{"compound": "the gas-phase dissociative electron attachment e⁻ + SO2Cl2 → SO2Cl + Cl⁻", "method": "ωB97M-V//ωB97X-D3(BJ)", "remark": "not checked against measurements", "thermodynamic energy threshold E_thr at 0 K [eV]": -1.02}
{"compound": "Ruddlesden-Popper Sr3Ti2O7 with 1 Al for Ti and 1 Nb for Ti in 2 formula units", "system": "lowest arrangement found, stress-free, space group Amm2, the ideal Ruddlesden-Popper cell's axes a ≤ b, single domain at 0 K and fixed strain", "method": "DFT (PBEsol)", "remark": "the same calculation in r2SCAN+rVV10 missed its lab check", "dielectric constant along b between fields of ±1 MV/cm": 64.3, "P(1 MV/cm) − P(0) along b [μC cm⁻²]": 5.60, "stored energy density at 1 MV/cm along the b axis [J/cm³]": 2.69}
{"compound": "antiparallel bilayer of SnSe2 on GaSe midway between AbbA BaC and AbbA CbA stacking", "system": "site order bottom to top, uppercase = anion, coherently strained layers", "method": "r²SCAN+rVV10", "remark": "not checked against measurements", "ΔE_stack w.r.t. AbbA BaC [meV per unit cell]": 13.82, "interlayer gap Δz between the interfacial atomic planes [Å]": 3.349, "out-of-plane potential difference (top minus bottom, in vacuum) [mV]": -49.2}
{"compound": "gas-phase reaction ReO3(NEt2) → ReO3 + NEt2", "method": "a collision-limit estimate on CCSD(T)//PBE0-D3(BJ)", "remark": "not checked against measurements", "upper-limit estimate of log10(k_∞ / s⁻¹) at T = 200 °C": -19.9, "upper-limit estimate of log10(k_∞ / s⁻¹) at T = 300 °C": -13.0, "upper-limit estimate of log10(k_∞ / s⁻¹) at T = 400 °C": -8.2}